Calculated properties

| formula | symmetry | method | result |
|---|---|---|---|
| WLa2N4 | Fddd, No. 70 | r²SCAN | G 36.7 GPa; Young's modulus E 99.7 GPa; Poisson's ratio 0.36; ρ 7.20 g/cc; bulk modulus (K) 116 GPa; Ranganathan–Ostoja-Starzewski anisotropy index 2.6 |
| Sn2Cu2Y | P21/m, No. 11 | r²SCAN | energy width ΔE of the hyperbolic window 0.00 eV; mean imaginary dielectric constant ε₂ due to interband transitions at wavelengths of 800 to 2500 nm 30 |
| AlFeMn | P4/nmm, No. 129 | r²SCAN | average volume per atom 13 Å3/atom |
| In2TeO6 | P42/mnm, No. 136 | r²SCAN | nearest-neighbour Te–O distance 1.93 angstrom; nearest-neighbour In–O distance 2.14 angstrom |
| Ca3Fe4Ge4 | I-43m | r²SCAN | average partial charge on calcium by Bader partitioning 1.38 e; average partial charge on iron by Bader partitioning 0.05 e; average partial charge on germanium by Bader partitioning -1.09 e |
| W2MoTe4S2 | P3m1 | r2SCAN+rVV10 | W 5d partial density of states at the Fermi level per eV per W atom 0.13; Mo 4d partial density of states at the Fermi level per eV per Mo atom 0.085; Te 5s partial density of states at the Fermi level per eV per Te atom 0.00; Te 5p partial density of states at the Fermi level per eV per Te atom 0.032; S 3p partial density of states at the Fermi level per eV per S atom 0.003 |
| C4H12Cu3Mo2N2O10 | P-1, No. 2 | r2SCAN+U+rVV10 | average Bader volume of N 9.9 Å^3; average Bader volume of H 4.5 Å^3; average Bader volume of Cu 9.5 Å^3; average Bader volume of Mo 10.3 Å^3; average Bader volume of C 7.4 Å^3; average Bader volume of O 14.0 Å^3 |
| PdZr2Hf2 | C2/m, No. 12 | r²SCAN | Hf 5d PDOS per atom integrated over occupied states 3.0; occupied Hf 5d band center relative to the Fermi level -1.66 eV; Zr 4d PDOS per atom integrated over occupied states 3.1; occupied Zr 4d band center relative to the Fermi level -1.58 eV; Pd 4d PDOS per atom integrated over occupied states 9.2; occupied Pd 4d band center relative to the Fermi level -3.98 eV |